First-principles data

Q: What does RPA@r2SCAN give for SO2 (Aea2) (remark: doubtful: it includes the strain energy of another functional's geometry)?
A: The formation energy per atom is -1.1 eV per atom.

Task: estimate the PBEsol+SOC result for V6Ga2C (I4/mmm).
Answer: density of states within about 0.2 eV of the Fermi energy 0.841 states/eV per atom

Task: estimate the vdW-DF3-opt2 result for W2Mo2STe7 (P3m1, #156) (remark: doubtful: it includes the strain energy of another functional's geometry).
Answer: formation energy per atom -0.2 eV per atom

Q: What does PBEsol give for InAlAs2 (P3m1, #156)?
A: The theoretical Eg (direct) is 0.504 eV.

Q: What does PBEsol give for Ag5Se2Cl (C2/m, #12) (+0.8% biaxial strain in the (001) plane) (remark: doubtful: it relaxed to a cell whose proportions differ from the given one's by over 8%)?
A: The harmonic mean of the directional hole effective masses is 0.573 m_e, the strain energy per atom is 0.676 meV per atom and the mean in-plane normal stress in the tension-positive convention is 0.693 GPa.

Task: estimate the HSE06 result for In5GaP4Sb2 (Cm).
Answer: theoretical Eg (direct) 0.468 eV

Task: estimate the PBEsol result for Cs4RbKSb2 (P-6m2).
Answer: formation energy per atom -0.4 eV per atom

Q: What does r2SCAN give for CsRbK2Sr4Bi4 (I4mm, #107) (-0.8% biaxial strain in the (001) plane)?
A: The lattice parameter a is 8.051 Å, the c is 17.56 Å, the mass per unit volume is 4.328 g/cm^3, the average nearest-neighbor distance ⟨dNN⟩ is 3.475 Å, the shortest K–X distance (X in the first shell) is 3.649 Å and the largest K–ligand distance in the first coordination shell is 3.649 Å.